DFT results

At the r²SCAN+D4 level, trigonal Si6As8Se3 in P31m shows a net magnetic moment μ of 0.00 Bohr magnetons per atom.
At the DFT-r2SCAN level, tetragonal Ag2BeGeSe4 in I-4 shows a mean atomic volume of 23.0 Å³/atom.
According to DFT-HSE06, cubic BN (temperature: 300, grain: 20) has a κ_L along the highest-κ_L direction (BTE, HSE06, 300 K) of 971.21 W/m-K, a HSE06-BTE average κ_lat at 300 K with no isotope scattering of 2141.61 W/m-K, a relative weight of the four-phonon channel in the scattering of phonons that carry heat, from HSE06-based Boltzmann transport at 300 K of 0.5 %, a HSE06 BTE mean free path Λ_50 at 50% thermal conductivity accumulation at 300 K of 383.3 nm, a lattice thermal conductivity along the a axis at 300 K from the Boltzmann transport equation with HSE06 of 971.21 W/m-K and a lattice thermal conductivity along the b axis at 300 K from the Boltzmann transport equation with HSE06 of 971.21 W/m-K. In experiments on it, the thermal conductivity is 6 W/(cm K), or 600 W/(m K) (cubic, polycrystal).
At the r²SCAN's bands fitted to HSE06's (with spin-orbit coupling) level, orthorhombic CdSbAs in I212121 (temperature: 600, bands: hse06, doping: 19) shows a signed HSE06+SOC energy gap of the underlying bands (negative = overlap) of 0.47 eV.
According to HSE06 with spin-orbit coupling, on the junction's k-mesh, Mg3In2GaAs3Se3 in Pmm2 (donors: 5, acceptors: 5, bias: 0.3) has a calculated junction material's electronic gap including spin–orbit effects of 1.28 eV.
According to vdW-DF3-opt2, Rb4Pd2PoSe2S in Pmma has a ΔH_f of -0.85 eV/atom.
According to DFT-r2SCAN, triclinic Li2Cd3SiTe3S3 in P1 has a calculated E_g (direct) of 1.90 eV.
According to strained cells' stresses (r²SCAN), rhombohedral CdHfN2 in R-3m (temperature: 600, bands: hse06, carriers: holes, doping: 19) has an AMSET input longitudinal modulus of 293 GPa.
According to isotropic Eliashberg theory in r²SCAN, tetragonal MgAg4 in I4/m has an isotropic Eliashberg T_c (r2SCAN) of 0.0 K.
At the r²SCAN, on the structure from r²SCANh, of the electrons alone, at long wavelengths level, triclinic Bi8Zr3Ti5O28 in P1 shows a r2SCAN refractive index of 2.399 and a birefringence calculated with r²SCAN of 0.031.
According to r²SCAN+rVV10, triclinic Ca(OF2)2(PF6)2 in P-1 has a density ρ of 2.66 g/cm^3, an energy relative to the most stable decomposition products of 63 meV atom⁻¹ and a cohesive energy E_c of 3.62 eV/atom.
According to DFT-r2SCAN, tetragonal GaV2O4 in I41/amd has a photon-energy span of the optically clear window above the lowest-lying plasmon mode of 1.22 eV, a chroma in the L*a*b* color space of 5, a perceptual lightness L* of 48, an a* (+ red, − green) of -2, a b* of -4 and a lowest principal plasma energy of 0.24 eV.
According to DFT-r2SCAN, the monoclinic Cs4Hg3ZnIn2Al2Te12(11-1) surface in C2 (remark: may be polar) has a surface energy γ of 0.25 J/m^2.
According to r²SCAN+U with independent particles and r²SCAN+U's gap, at long wavelengths, Ca2FeOsO6 in P21/m has a long-wavelength birefringence in the independent-particle approximation of 0.106 and an index of refraction n(λ → ∞) at the independent-particle level of 2.62.
According to r²SCANh, orthorhombic PbTiO3 in Pbam has a calculated bandgap energy of 2.57 eV.
According to DFT-r2SCAN, orthorhombic MnFeNi2B4 in Pmm2 (remark: the magnetic order is undecided) has a net magnetic moment μ of 0.00 Bohr magnetons per atom.